Within rev-vdW-DF2, the reaction TaCl5* → TaCl4* + Cl* on Al-terminated Al3Ta(110) precovered with 7.2 Cl per nm² (1.4 nm² cell) (remark: the barrier may be far too high, as the path may not begin at the reactant's lowest pose; the surface itself rearranges; counts from the reactant's rearranged layer; may include a further rebuilding of the surface; DFT didn't follow the whole path) is found to have a Ta-Cl distance in the transition state (breaking bond) of 3.18 Å, a magnitude of the transition state's imaginary frequency (rigid slab) of 47 cm-1, a net Bader charge on the adsorbate in the transition state of -1.03 e and a zero-point correction to the forward barrier of -0.01 eV.